At the DD-RSH-CAM level, a Li vacancy defect in ordered LiBaSb0.5As0.5 (P-6m2) (position 1a, x/a = 0, y/b = 0, z/c = 0) (remark: further charges may be stable) shows a transition level above valence band (0/-1) of 0.01 eV and a transition level below conduction band (0/-1) of 1.43 eV.